First-principles data

Within rev-vdW-DF2, a (010) slab of SnSi6C in #8 (3.6 Å film) is found to have an EA of 4.38 eV.
A (11-20) slab of Ba2PI in #166 (4.7 Å film) was studied in HSE12+SOC, where its EA equals 1.39 eV.
Within HSE06, a (110) slab of Mg2Cr2O7 in #12 (4.9 Å film) (remark: doubtful: the run may have ended in a false, metastable or unconverged electronic or spin state) is found to have an EA of 5.77 eV.
Within HSE12, a S(Cl) center in a sheet of MnSn2O2Cl2 (1 in 10) (remark: not the ground state) is found to have an EA of 5.06 eV.
Within sX-LDA, a (11-20) slab of CdCN2 in #166 (12.3 Å film) is found to have an EA of 2.78 eV.
The (010) surface of AgBi2Se3Cl in P21/m (8.2 Å film) was studied in HSE06, where its EA equals 4.09 eV.
Within HISS+SOC, a (010) slab of Ga2AlAs3 in #9 (10.4 Å film) is found to have an EA of 3.60 eV.
A (110) slab of Li4UO5 in #87 (9.5 Å film) was studied in sX-LDA, where its EA equals 2.98 eV.
A (010) slab of Ba3Sc2Bi4 in #12 (9.9 Å film) was studied in r2SCAN, where its EA equals 2.98 eV.
A (101) slab of BaBe2N2 in #140 (4.7 Å film) was studied in r2SCAN+rVV10, where its EA equals 1.00 eV.
A (010) slab of CaZrO3 in #63 (20.7 Å film) was studied in r2SCAN, where its EA equals 0.99 eV.
Within rMS-RPBEl, a sheet of AlOCl in Pca21 (1 layer) is found to have an EA of 3.12 eV.